{"compound": "ZrO2", "space_group": "P42/nmc", "system": "Ce on Zr's site", "method": "r2SCAN meta-GGA", "remark": "this charge state isn't settled", "Bader charge of the Ce atom in charge state +2 [e]": 2.43}